Computed values

Calculations on gaseous Fe(CO)4(NCMe) (name: (acetonitrile)tetracarbonyliron) with ωB97M-V//ωB97X-D3(BJ) yield a weight of Fe-centered 3d orbitals in the fragmented anion's excess-electron orbital of 51 %, a weight of C-centered 2p orbitals in the fragmented anion's excess-electron orbital of 26 %, a weight of O-centered 2p orbitals in the fragmented anion's excess-electron orbital of 16 % and a root-mean-square radius of the orbital occupied by the excess electron in the dissociated anion of 1.6 Å.